Within PBEsol, 3C-silicon carbide is found to have a total-energy difference E − E_R3m of 1.02 meV/atom.